Simulation summary

Ag2MgNpS4 (space group P2/m)
functional: r2SCAN meta-GGA
density-of-states mass of conduction electrons: 6.4 m₀
effective conduction band density of states (300 K): 4.1e+20 per cm³
spacing of the two lowest conduction bands in the spin channel of the CBM: 0.04 eV
effective mass (holes): 0.96 m₀
DOS effective mass m*_DOS (holes): 1.2 m₀
effective density of states at the valence band edge at 300 K: 3.2e+19 per cm³

Rb3Sr2PuO6 (space group C2/m)
functional: r2SCAN meta-GGA
density-of-states mass of conduction electrons: 27 m₀
effective conduction band density of states (300 K): 3.6e+21 per cm³
spacing of the two lowest conduction bands in the spin channel of the CBM: 0.39 eV
effective mass (holes): 12 m₀
DOS effective mass m*_DOS (holes): 9.5 m₀
effective density of states at the valence band edge at 300 K: 7.3e+20 per cm³

CaCu4S3 (space group Cmcm)
functional: r2SCAN meta-GGA
density-of-states mass of conduction electrons: 0.36 m₀
effective conduction band density of states (300 K): 5.4e+18 per cm³
spacing of the two lowest CBs: 1.24 eV
effective mass (holes): 0.59 m₀
DOS effective mass m*_DOS (holes): 1.0 m₀
effective density of states at the valence band edge at 300 K: 2.7e+19 per cm³

francium sodium americium bromide Fr2NaAmBr6 (space group Fm-3m)
functional: r²SCAN+rVV10
density-of-states mass of conduction electrons: 2.6 m₀
effective conduction band density of states (300 K): 1e+20 per cm³
spacing of the two lowest conduction bands in the spin channel of the CBM: 3.50 eV
energy offset to the CBM of the other spin channel: 2.65 eV
effective mass (holes): 5.4 m₀
DOS effective mass m*_DOS (holes): 7.0 m₀

rubidium sodium cobalt bromide RbNaCoBr4 (space group P2_1/m)
functional: r²SCAN+U+rVV10
density-of-states mass of conduction electrons: 14 m₀
effective conduction band density of states (300 K): 1.3e+21 per cm³
spacing of the two lowest conduction bands in the spin channel of the CBM: 0.00 eV
effective mass (holes): 6.8 m₀
DOS effective mass m*_DOS (holes): 8.8 m₀
effective density of states at the valence band edge at 300 K: 6.6e+20 per cm³

LuOCl (space group R-3m)
functional: r²SCAN+rVV10
density-of-states mass of conduction electrons: 4.1 m₀
effective conduction band density of states (300 K): 2.1e+20 per cm³
spacing of the two lowest CBs: 1.55 eV
effective mass (holes): 2.4 m₀
DOS effective mass m*_DOS (holes): 3.1 m₀
effective density of states at the valence band edge at 300 K: 1.4e+20 per cm³

C5H12ClN (space group P2_1/c)
functional: r²SCAN+rVV10
density-of-states mass of conduction electrons: 9.0 m₀
effective conduction band density of states (300 K): 6.8e+20 per cm³
spacing of the two lowest CBs: 0.00 eV
effective mass (holes): 8.9 m₀
DOS effective mass m*_DOS (holes): 15 m₀
effective density of states at the valence band edge at 300 K: 1.4e+21 per cm³

sodium gold arsenide Na5AuAs2 (space group R-3m)
functional: r2SCAN meta-GGA
density-of-states mass of conduction electrons: 1.7 m₀
effective conduction band density of states (300 K): 5.4e+19 per cm³
spacing of the two lowest CBs: 1.60 eV
effective mass (holes): 0.91 m₀
DOS effective mass m*_DOS (holes): 2.7 m₀
effective density of states at the valence band edge at 300 K: 1.1e+20 per cm³

uranium tungsten oxide UWO5 (space group P222_1)
functional: r²SCAN+U
density-of-states mass of conduction electrons: 5.7 m₀
effective conduction band density of states (300 K): 3.4e+20 per cm³
spacing of the two lowest conduction bands in the spin channel of the CBM: 0.23 eV
energy offset to the CBM of the other spin channel: 0.03 eV
effective mass (holes): 2.9 m₀
DOS effective mass m*_DOS (holes): 4.3 m₀

potassium cerium scandium selenide K2CeSc2Se6 (space group C2/m)
functional: r²SCAN+rVV10
density-of-states mass of conduction electrons: 35 m₀
effective conduction band density of states (300 K): 5.1e+21 per cm³
spacing of the two lowest CBs: 0.16 eV
effective mass (holes): 1.1 m₀
DOS effective mass m*_DOS (holes): 2.2 m₀
effective density of states at the valence band edge at 300 K: 8e+19 per cm³

BiCd2O2(AsO4) (space group Cmc21)
functional: r2SCAN meta-GGA
density-of-states mass of conduction electrons: 1.2 m₀
effective conduction band density of states (300 K): 3.1e+19 per cm³
spacing of the two lowest CBs: 1.22 eV
effective mass (holes): 4.2 m₀
DOS effective mass m*_DOS (holes): 7.8 m₀
effective density of states at the valence band edge at 300 K: 5.4e+20 per cm³

LiCdPSe4 (space group I-4)
functional: r²SCAN+rVV10
density-of-states mass of conduction electrons: 1.1 m₀
effective conduction band density of states (300 K): 3.1e+19 per cm³
spacing of the two lowest CBs: 1.39 eV
effective mass (holes): 0.92 m₀
DOS effective mass m*_DOS (holes): 1.4 m₀
effective density of states at the valence band edge at 300 K: 4e+19 per cm³